First-principles data

| compound | space group | system | functional | remark | result |
|---|---|---|---|---|---|
| w-aluminium nitride | - | Si_i defect, +4 charge state, 1 × 10²⁰ defects per cm³, excluding scattering by free carriers, isotropic average | HSE06 (partly with r2SCAN force constants) + T-matrix and Boltzmann transport | the same calculation in r2SCAN missed its lab check on dopants that give free carriers; the defect's scattering is probably a little low; rough, as an atom is too loosely held to be harmonic | lattice thermal conductivity suppression (1 − κ_L/κ_L,0) at room temperature 69 %; increase in thermal resistivity at room temperature 6.6 m K/kW |
| adsorbate-free Ru(0001) | - | O atom (in C5H7O2; bonded to C, and to Ru of the surface; O-C 1.25 Å, O-surface Ru 2.13 Å) of the adsorbed product of the step Cu(acac)2 → Cu(acac)* + acac*, adsorption density 0.99 nm⁻² | PBEsol ΔSCF on r2SCAN+rVV10 geometries | its lab check passed, but had no case like this; the product may have lower forms | binding energy E_b of the oxygen 1s level with respect to the Fermi energy after calibration to one experimental line 531.37 eV |
| aqueous deprotonation C5H8NO4⁻ → C5H7NO4²⁻ + H⁺ | - | ligand, in any protonation state: L-glutamate | ωB97M-V/SMD//B3LYP-D4 with 12 explicit outer waters | the method's mean absolute error on like measurements is 1.1 log units | negative base-10 logarithm of the acid dissociation constant at 25 °C 9.7; standard-state reaction Gibbs free energy (25 °C) 55.2 kJ mol⁻¹ |
| gaseous TaO2F | - | name: fluorodioxotantalum | CCSD(T)//ωB97X-D3(BJ) | not checked against measurements | vertical ionization energy 10.91 eV; IE_ad 10.61 eV; EA_v 2.55 eV; adiabatic EA 2.69 eV; vertical photodetachment energy of the anion 2.82 eV |
| bare RuAl(110) | - | surface Ru atom (bonded to H, 6 Al and 4 Ru; 0.1 Å above the adsorbate-free surface's top heavy atom) beside intact adsorbed Pt(MeCp)Me3, coverage 1.00 per nm² | r2SCAN+rVV10 | partly dissociated, with a bond stretched by over 18%; at best metastable, as a reacted form is lower | length of the Ru–H bond 2.07 Å; minimum Ru–Al bond length 2.54 Å; length of the longest ruthenium–aluminum bond 2.60 Å; smallest bond length d(Ru–Ru) 2.89 Å; max. Ru-Ru bond distance 3.10 Å |
| Si_1 on Co(0001) | - | - | RPBE | the same calculation in r2SCAN+rVV10 missed its lab check on barriers | lowest hopping diffusion barrier 0.065 eV |
| reaction Cu(iPr-amd)* → Cu(CH3CH(CH2)NC(CH3)NCH(CH3)CH3)* + H* on Al-terminated θ-CuAl2(001) | - | iPr-amd: N,N'-diisopropylacetamidinate | r2SCAN+rVV10//rev-vdW-DF2 | this method puts whole depositions too far uphill | ΔE of reaction with adsorbates at infinite separation 0.29 eV |
| face-centered cubic iridium | - | (Mn_Ir–V_Ir) defect complex, in the lowest-energy configuration along its migration path | RPBE | - | on-site magnetic moment of the solute 3.0 μB; defect-induced change in total magnetic moment 2.3 μB |
| L12 scandium trialuminide | - | Sb_Sc defect | PBEsol | not checked against measurements | diagonal component of the isotropic elastic dipole tensor, P_11 = P_22 = P_33 (positive for lattice expansion) 6.4 eV |
| graphite(0001) surface | - | one impact of a neutral 56 eV Ar atom, incident along the normal, on a line that passes 0.70 Å from C at the top and 0.72 Å from C at the top, slab at 0 K, at the moment of the greatest force on the projectile | PBEsol on r2SCAN geometries | not checked against measurements; one trajectory, not a mean | P.E. w.r.t. the resting slab and a non-interacting projectile 23.29 eV |
| Si-H bond cleavage in Si(GeH3)(SiH3)2-H (SiGe cluster model) by aqueous OH⁻ | - | 3 additional explicit H₂O, etchant at 1 mol L⁻¹, associative reaction path | ωB97M-V/C-PCM//B3LYP-D4 | this method missed its lab check; the change with temperature is unreliable | log10 of the Eyring rate constant per bond (s⁻¹) at 80 °C and 1 M etchant 0.9 |
| Ca3Au4 | R-3 | r2SCAN structure | PBEsol | - | average carrier speed at the Fermi level 5.54 ×10⁵ m/s |
| hydroxylated β-Ga2O3(010) (starting terminal/bridging OH = 5.8/5.8 nm⁻²) with F substituting for OH at a coverage of 11.6 F nm⁻² | - | removal of one surface atom as GaF3(g), in-plane supercell area: 1.37 nm2 | RPBE//r2SCAN+rVV10 | not checked against measurements; a rebuilt layer, which a real surface needn't reach; an upper bound | lowest-energy removal cost among the sites examined, any ligands taken off the surface 2.88 eV |
| an adatom of Pd on free-standing monolayer 1T-SnS2 | - | - | r2SCAN+rVV10 | - | preferred charge state when the Fermi level lies at the middle of the band gap 0.00 e |
| Cu adatom on freestanding h-BN monolayer with a B vacancy, biaxially stretched by 4% | - | at the energy maximum along the penetration reaction coordinate | r2SCAN+rVV10 | - | magnitude of z relative to the sheet midplane 0.00 Å; Bader charge of Cu 1.03 e; Cu magnetic moment (Hirshfeld) 0.82 μB; net magnetic moment (spin) 2 μB; shortest Cu–N distance d_min 1.79 Å; E_def(sheet) 0.19 eV |
| diamond cubic elemental silicon | - | Be_Si defect, charge -1, spin 1/2, about C3v symmetry, nucleus: Be with 4 Si at 2.20 to 2.37 Å, part of the defect, 2.37 Å from the atom with the most spin | HSE06 | probably depends on the cell's size | site-projected net spin of p character (PAW sphere) 0.045 electrons |